Computed values

Compound  Space group  Case  Theory  Remark  Result
AuAlSe2  Pccm  -  vdW-DF3-opt1  doubtful  hole mass (harmonic mean over directions) 0.316 m_e
In2AlP2As  P3m1  -  rSCAN  -  electron effective mass 0.10 m_e
SrCaAu2Ga2  P-3m1  -  SevenNet-0 (machine-learned potential)  -  shear modulus (Hill average) 15.26 GPa; Young's modulus (Hill average) 41.36 GPa; elastic constant C11 87.34 GPa; elastic constant C12 51.82 GPa; elastic constant C13 32.82 GPa; elastic constant C33 48.73 GPa
La4IrIn3  Pmm2  -  HSE12s  -  volume 30.7 Å³/atom
InAl2NP2  Cm  -  HSE06  -  calculated smallest direct gap 0.834 eV; shear modulus (Hill average) 55.44 GPa; Young's modulus (Hill average) 141.2 GPa; Poisson's ratio (Hill average) 0.274; Vickers hardness (empirical estimate) 8.372 GPa; longitudinal speed of sound in a polycrystal 6.865 km/s
Sc4IrZn3  P4/mmm  -  HSE06  -  elastic constant C33 142.0 GPa; elastic constant C44 78.03 GPa; Poisson's ratio (Hill average) 0.253; longitudinal speed of sound in a polycrystal 5.166 km/s; transverse speed of sound in a polycrystal 2.972 km/s; elastic Debye temperature 374.1 K
Cd3S2Te  I-4m2  -  Stillinger-Weber (force field)  -  volume 27.6 Å³/atom
LaNiPdAs2  I-4m2  +1.5% biaxial strain in the (110) plane  HISS  -  calculated band gap 0.00 eV
CuAu-I GaAlAs2  -  -  LDA  -  volume 22.4 Å³/atom
Ti3ZrRu4  Pmmm  -  optPBE-vdW  -  density of states within about 0.2 eV of the Fermi level 0.299 states/eV per atom
SrZnSi2N4  I-4  -  GW (G0W0 from HSE06)  -  calculated smallest direct gap 3.752 eV
Cr2N (dichromium nitride)  P63/mmc  -  PBEsol+DMFT  -  largest lasting moment of a d shell in the paramagnet 0.317 μB; largest instantaneous moment of a d shell 1.961 μB; mass enhancement of the quasiparticles 1.398
Ga2Al3As3Sb2  Imm2  -  r2SCAN  -  lowest optical phonon at the zone centre (negative if imaginary) 55.21 cm⁻¹
NbWSSe3  P3m1  (0001) biaxial strain, ε∥ = +1.6%, ε⊥ = 0  HSE06+D3(BJ)  -  calculated band gap 0.00 eV
ScAlN2  R3m  -  LDA  doubtful  electron effective mass 1.64 m_e
9R-BaRuO3  R-3m  +1.6% uniaxial strain along [0001]  PBEsol  -  density of states within about 0.4 eV of the Fermi level 0.585 states/eV per atom; energy relative to the unstrained cell 2.239 meV/atom; uniaxial stress, positive in tension 3.372 GPa
CdZn2Se2Te  Cmc21  -  PET-OMAD-S+D3(BJ) (machine-learned potential)  without LO-TO splitting  highest zone-center phonon 230 cm-1
NbTa2W3  Cmm2  -  PET-OMAD-S (machine-learned potential)  -  bulk modulus 220 GPa
Cu2MnSbS4  I-42m  -  MACE-MPA-0 (machine-learned potential)  -  volume 21.0 Å³/atom
Heusler FeCo2Ge  Fm-3m  under uniaxial strain of +1.6% in the [111] direction  MACE-MPA-0 (machine-learned potential)  -  lowest optical phonon at the zone centre (negative if imaginary) 177.4 cm⁻¹
GaAl4As2P3  I-4m2  -  vdW-DF-cx  -  calculated band gap 1.33 eV
BaZnGe  P63/mmc  -  HSE06  -  formation energy -0.55 eV/atom
HgTlAlSeTe3  P1  -  HSE06  -  formation energy -0.40 eV/atom
Zr2Cu3Si  R-3m  -  r2SCAN  -  density 7.409 g/cm³; mean distance to the nearest neighbour 2.649 Å; lattice constant a 5.040 Å; lattice constant c 12.26 Å; mean distance from the Cu site to its 12 nearest neighbours 2.732 Å